We ran r2SCAN meta-GGA on Ni on Si's site near the interface of pseudomorphic Si0.75Ge0.25 on Si(001) (interface 1, 2.1 Å into Si0.75Ge0.25, 4×Si coordination) (remark: one site in one model; one charge is only metastable) and found that its energy of the +1/0 transition level relative to the valence-band edge of Si0.75Ge0.25 is -0.16 eV and its energy of the -1/-2 transition level relative to the valence-band edge of Si0.75Ge0.25 is 0.63 eV.

When B on Si's site with added H near the interface of SiO2 on Si0.75Ge0.25(001) strained to Si (3.5 Å from interface 1 on the Si0.75Ge0.25 side) is calculated with TASK (remark: one site in one model; one charge is only metastable; its depth differs with its charge; the same calculation in HSE06 missed its lab check), the energy of the -1/-2 transition level relative to the valence-band edge of Si0.75Ge0.25 is 1.36 eV.

We ran HSE06 hybrid DFT on an O vacancy with added N near the interface of HfO2/SiO2 on Si0.75Ge0.25(001) strained to Si (on the amorphous SiO2 side, 0.1 Å from interface 1 between SiO2 and the top (001) face of Si0.75Ge0.25) (remark: one site in one model; this method missed its lab check) and found that its energy of the 0/-1 transition level relative to the valence-band edge of Si0.75Ge0.25 is 0.17 eV.